Formula	Space group	Case	Method	Remark	Result
Ir	Fm-3m	isolated 0.68 nm thick (110) slab, 5 atomic planes, ordered array of 9.5 O adatoms per nm² on the upper surface	PBEsol on rescaled r2SCAN geometries	this method missed its lab check on elements' work functions	mean work function φ (upper and lower surfaces) 6.04 eV
surface-bound NH2 on the mixed Co/Si-terminated (110) plane of CoSi2	-	1.21 nm² of surface per periodic cell	rev-vdW-DF2	-	WF at 0.8 per nm² 4.62 eV; mean net charge per adsorbate from Bader analysis, coverage 0.8 per nm² -0.76 e; WF at 3.3 per nm² 3.63 eV; mean net charge per adsorbate from Bader analysis, coverage 3.3 per nm² -0.66 e; WF at 4.9 per nm² 3.13 eV; mean net charge per adsorbate from Bader analysis, coverage 4.9 per nm² -0.67 e
H adsorbed on clean TiN(100), coverage 5.6 nm⁻²	-	simulation cell with a 0.71 nm² cross-section parallel to the surface	rev-vdW-DF2//r2SCAN+rVV10	a rebuilt layer, which a real surface needn't reach	work function 3.67 eV; modification-induced work function change, ΔΦ 0.48 eV
epitaxial Fe strained to the in-plane lattice of Cu(100)	-	2-monolayer film	r2SCAN+rVV10	-	work function 4.90 eV; shortest distance between the first layer and substrate Cu atoms 2.59 angstrom; Bader charge per atom in the first layer 0.15 e; absolute value of the Hirshfeld-projected spin moment per atom, top layer 2.97 Bohr magnetons; top-layer εd relative to EF -1.18 eV